First-principles data

r²SCAN+D3(BJ) predicts that SnH₂F₂ (#15) (at 2 GPa) (remark: doubtful) has a calculated band-gap energy of 5.4 eV.
AM05+SOC predicts that Mo3Co3Pt2 (Pmm2) has a calculated band-gap energy of 0.0 eV.
sX-LDA predicts that Al2TeSe (P3m1) has a calculated band-gap energy of 1.2 eV.
hybrid DFT (HSE06) gives Bi₂TeO₆ (#64) (-1% biaxial strain in the (100) plane) a calculated band-gap energy of 2.8 eV.
r²SCANh gives SnTaO₃ (#5) (remark: doubtful) a calculated band-gap energy of 0.3 eV.
DFT (r2SCAN) predicts that HfZr₂N (#36) (-4.5% biaxial strain in the (010) plane, other dimensions held) has a calculated band-gap energy of 0.0 eV.
DFT (PBEsol) gives AgFe₂SbTe₄ (#121) (remark: not the ground state) a calculated band-gap energy of 0.0 eV.
hybrid DFT (HSE06) gives LiSr2CuO4 (P4/mmm) a calculated band-gap energy of 1.7 eV.
HSEsol gives MnP-type NiSi (Pnma) a calculated band-gap energy of 0.0 eV. In experiments on it, the band gap is 0 eV (metallic, no gap).
HSE06+D3(BJ) predicts that SbSe2 (C2/m) has a calculated band-gap energy of 1.2 eV.
DFT (r2SCAN) gives Nb3Mo13 (Amm2) (-0.8% biaxial strain in the (001) plane) a calculated band-gap energy of 0.0 eV.
r²SCAN+D3(BJ) predicts that Hg2Cd2S2TeSe (P4/mmm) has a calculated band-gap energy of 0.0 eV.
hybrid DFT (HSE06) gives tetragonal scheelite LuNbO₄ a calculated band-gap energy of 5.5 eV.
MS2 gives Ta2Mo5 (R-3m) a calculated band-gap energy of 0.0 eV.
hybrid DFT (HSE06) gives SrLiSeF (P4/nmm) a calculated band-gap energy of 4.1 eV.
hybrid DFT (HSE06) predicts that Cs₂RbAsF₆ (#225) (+2.4% biaxial strain in the (110) plane) has a calculated band-gap energy of 5.7 eV.